* V-Ag-Ga compound V2AgGa in P2_1/m, no. 11: GGA-PBEsol formation energy per atom 0.0 eV/atom